DFT results

According to r2SCAN meta-GGA, Ga incorporated on the Pt sublattice (Ga_Pt) in PtTe2 (No. 164) (1 in 9) has a lattice constant a of 4.037 Å, a c lattice constant of 5.616 Å, an average distance from the impurity site to the 6 nearest atoms of 2.781 Å and a ΔV/V (per-atom volumes) of 1.033 %.
According to HSE06 hybrid DFT, the (100) surface plane of ordered CdS0.4Se0.6 (No. 44) (6.3 Å film) has a surface energy σ of 0.37 J m-2.
According to MACE-MPA-0 (machine-learned potential), a neutral Mn interstitial in MnAu14Ge (Amm2) (32-atom cell, from the pure elements) has an E_form of 1.52 eV.
According to GGA-PBEsol, ordered Cd0.4Hg0.6S0.6Se0.4 (No. 44) (remark: without LO-TO splitting) has an ω_max(Γ) of 264 cm^-1.
At the GGA-PBEsol level, the (100) surface plane of Sc2V3O8 (No. 12) (5.0 Å film) shows a net spin moment of 0.38 Bohr magnetons per atom.
At the TM level, Be17Ta2 (No. 166) shows a N(E) within ~0.4 eV of EF of 0.174 states/eV per atom.
At the r2SCAN+rVV10 level, the (10-10) surface of CdCo2F6 (P-31m) (9.0 Å film) shows a maximum local spin moment of 2.694 μ_B.
At the vdW-DF2 level, Ag4Au4Sn (No. 44) shows a N(E) within ~0.4 eV of EF of 0.309 states/eV per atom and an alloy formation enthalpy from the I4/mmm parent compounds Au8Sn and Ag8Sn of -44.31 meV per atom.